Calculated properties

Zr3BeB5 (space group P-62m); r²SCAN; ρ: 5.79 g/cc; energy relative to the most stable decomposition products: -10 meV per atom; E_coh per atom: 6.70 eV atom⁻¹; total density of states (TDOS) at EF: 0.19 per eV per atom
Ac(100) [Fm-3m]/LiF(100) [Fm-3m] Schottky contact; r2SCAN+rVV10 with HSE06 band edges (remark: this method failed a lab check: a barrier's change between two metals on one substrate); ΦBn: 3.91 eV; ΦBp: 7.94 eV